Computed values

We ran r2SCAN with a full core hole on an O atom (neighbours In at 2.07 Å (which has 5 O), In at 2.12 Å (6 O), In at 2.15 Å (6 O)) in non-crystalline In–Ga–Zn oxide with [In]:[Ga]:[Zn] = 2:1:1 (defect-free, quenched sample 1, 1 eV broadening, energy scale calibrated to ZnO's measured peak) (remark: not checked against measurements; a learned potential made the glass) and found that its peak cross-section of the O K-edge absorption (1st of 5 peaks) is 0.87 Mb, its peak cross-section of the O K-edge absorption (2nd of 5 peaks) is 0.66 Mb, its peak cross-section of the O K-edge absorption (3rd of 5 peaks) is 0.73 Mb, its peak cross-section of the O K-edge absorption (4th of 5 peaks) is 0.46 Mb and its peak cross-section of the O K-edge absorption (5th of 5 peaks) is 0.45 Mb.
When an O atom (neighbours Zn at 1.95 Å (which has 4 O), In at 2.08 Å (5 O), Ga at 2.15 Å (5 O), Zn at 2.18 Å (5 O)) in non-crystalline In–Ga–Zn oxide with [In]:[Ga]:[Zn] = 2:1:2 (defect-free, quenched sample 2, 1 eV broadening, energy scale calibrated to ZnO's measured peak) is calculated with LAK with a full core hole on r2SCAN geometries (remark: not checked against measurements; a learned potential made the glass), the peak cross-section of the O K-edge absorption (1st of 4 peaks) is 0.78 Mb, the peak cross-section of the O K-edge absorption (2nd of 4 peaks) is 0.79 Mb, the peak cross-section of the O K-edge absorption (3rd of 4 peaks) is 0.73 Mb and the peak cross-section of the O K-edge absorption (4th of 4 peaks) is 0.38 Mb.
When an O atom (neighbours Ga at 1.84 Å (which has 4 O), Zn at 1.93 Å (4 O), Zn at 2.05 Å (4 O), Zn at 2.27 Å (6 O)) in amorphous InGaZnO₄ (a-InGaZnO₄) (defect-free, quenched sample 7, 1 eV broadening, energy scale calibrated to ZnO's measured peak) is calculated with r2SCAN with half a core hole (remark: not checked against measurements; a learned potential made the glass), the peak cross-section of the O K-edge absorption (1st of 2 peaks) is 1.42 Mb and the peak cross-section of the O K-edge absorption (2nd of 2 peaks) is 0.70 Mb.
When an O atom (of a hydroxyl; neighbours Ga at 1.87 Å (which has 4 O), In at 2.21 Å (6 O), Zn at 2.30 Å (5 O); H at 0.977 Å; 0.98 Å from the defect) at interstitial H (charge +1; as a hydroxyl; nearest metals Ga at 2.4 Å, Zn at 2.7 Å, In at 2.7 Å, Ga at 2.8 Å and In at 3.0 Å) in amorphous In-Ga-Zn oxide (In:Ga:Zn = 1:2:1) (1 eV broadening, energy scale calibrated to ZnO's measured peak) is calculated with r2SCAN with a full core hole (remark: not checked against measurements; a learned potential made the glass), the peak cross-section of the O K-edge absorption (1st of 2 peaks) is 1.54 Mb and the peak cross-section of the O K-edge absorption (2nd of 2 peaks) is 0.69 Mb.
When an O atom (neighbours Ga at 1.90 Å (which has 5 O), In at 2.10 Å (6 O), Zn at 2.11 Å (4 O), Zn at 2.20 Å (4 O); 2.79 Å from the defect) at an O vacancy (charge 0; the missing O was bonded to 1 Ga and 3 Zn; nearest metals Zn at 1.5 Å, Ga at 1.6 Å, Zn at 2.2 Å, Zn at 2.6 Å and Zn at 2.8 Å) in non-crystalline In–Ga–Zn oxide with [In]:[Ga]:[Zn] = 1:1:4 (1 eV broadening, energy scale calibrated to ZnO's measured peak) is calculated with r2SCAN with half a core hole (remark: not checked against measurements; a learned potential made the glass; includes a lasting rearrangement of the glass), the peak cross-section of the O K-edge absorption (1st of 3 peaks) is 1.13 Mb, the peak cross-section of the O K-edge absorption (2nd of 3 peaks) is 0.92 Mb and the peak cross-section of the O K-edge absorption (3rd of 3 peaks) is 0.52 Mb.
We ran r2SCAN with half a core hole on an O atom (neighbours Ga at 1.83 Å (which has 4 O), Zn at 1.89 Å (4 O), Zn at 1.95 Å (4 O)) in non-crystalline In–Ga–Zn oxide with [In]:[Ga]:[Zn] = 1:1:2 (defect-free, quenched sample 1, 1 eV broadening, energy scale calibrated to ZnO's measured peak) (remark: not checked against measurements; a learned potential made the glass) and found that its peak cross-section of the O K-edge absorption (1st of 3 peaks) is 1.12 Mb, its peak cross-section of the O K-edge absorption (2nd of 3 peaks) is 1.10 Mb and its peak cross-section of the O K-edge absorption (3rd of 3 peaks) is 0.47 Mb.
When an O atom (neighbours In at 2.13 Å (which has 6 O), In at 2.15 Å (6 O), In at 2.16 Å (6 O), Zn at 2.28 Å (3 O); 3.62 Å from the defect) at an O vacancy (charge 0; the missing O was bonded to 1 In and 3 Zn; nearest metals Zn at 1.7 Å, Zn at 1.9 Å, In at 2.2 Å, Zn at 2.4 Å and Zn at 3.1 Å) in In-Zn-O in the amorphous phase (In:Zn at. ratio 1:3) (1 eV broadening, energy scale calibrated to ZnO's measured peak) is calculated with LAK with a full core hole on r2SCAN geometries (remark: not checked against measurements; a learned potential made the glass; it may ionize in a larger cell), the peak cross-section of the O K-edge absorption (1st of 3 peaks) is 1.02 Mb, the peak cross-section of the O K-edge absorption (2nd of 3 peaks) is 0.79 Mb and the peak cross-section of the O K-edge absorption (3rd of 3 peaks) is 0.35 Mb.
When an O atom (neighbours Ga at 1.88 Å (which has 4 O), Zn at 1.98 Å (4 O), Zn at 2.10 Å (4 O), In at 2.25 Å (5 O)) in non-crystalline In–Ga–Zn oxide with [In]:[Ga]:[Zn] = 1:3:6 (defect-free, quenched sample 2, 1 eV broadening, energy scale calibrated to ZnO's measured peak) is calculated with r2SCAN with half a core hole (remark: not checked against measurements; a learned potential made the glass), the peak cross-section of the O K-edge absorption (1st of 3 peaks) is 1.01 Mb, the peak cross-section of the O K-edge absorption (2nd of 3 peaks) is 1.35 Mb and the peak cross-section of the O K-edge absorption (3rd of 3 peaks) is 0.63 Mb.